[r²SCAN+D3(BJ)] Ba2Bi2O2Te3 (C2/m), (010) surface, 4.3 Å film: EA = 2.75 eV
[HISS] Zr-Pd-Zn compound Zr3Pd2Zn7 (#12): near-Fermi-level density of states (DOS, window half-width ≈ 0.4 eV) = 0.650 states/eV per atom